When a surface Ru atom (bonded to H and 9 Ru, and to C of the adsorbate; 1.2 Å below the adsorbate-free surface's top heavy atom) beside intact adsorbed (benzene)(1,3-cyclohexadiene)ruthenium on Ru(0001), with a quarter layer of O in hcp hollows (2×2) (coverage 0.99 per nm²) is calculated with r²SCAN+rVV10, the d_Ru-H is 1.91 Å, the shortest Ru–Ru bond length is 2.58 Å, the upper end of the Ru–Ru bond-length range is 2.73 Å and the d(Ru–C_ads) is 2.40 Å.